Simulation summary

We ran rev-vdW-DF2 on CH₂CNCCH* dissociation into CHCN* and CH₂C* on the Co/Si-terminated CoSi₂(110) surface (remark: the barrier may be far too high, as the path may not begin at the reactant's lowest pose) and found that its N-C bond length in the transition state (breaking bond) is 2.24 Å, its magnitude of the imaginary vibrational wavenumber at the saddle point, slab kept rigid is 146 1/cm, its transition-state net Bader charge of the adsorbate is -2.36 e and its ΔE_ZPE‡ for the forward reaction is -0.10 eV.

We ran HSE06 ΔSCF on r²SCAN geometries on a Zn atom (neighbours O at 1.85, 1.86 and 1.92 Å; nearest metal Ga at 3.00 Å; 3.15 Å from the defect) at interstitial H (charge +1; as a hydroxyl; nearest metals Ga at 2.5 Å, In at 2.7 Å, In at 3.0 Å, Zn at 3.0 Å and Ga at 3.1 Å) in In-Ga-Zn oxide (amorphous, 1:2:1 metal atomic ratio) (remark: not checked against measurements; a learned potential made the glass; without the cell's charged background, about 0.2 eV higher per unit of positive charge) and found that its EB(Zn 2p) − ⟨EB(Zn 2p, defect-free film)⟩ is 0.50 eV.